Computed values

Calculations on Sn6SiC [P3m1] (+0.75% biaxial strain in the (0001) plane) with PBEsol (remark: without LO-TO splitting) yield a maximum zone-center phonon frequency (no LO-TO splitting) of 522 cm^-1.